Computed values

crystal, symmetry, functional, formation energy from the elements [eV/atom]
TiHf3Si4, Cmmm, GGA-PBEsol, -0.56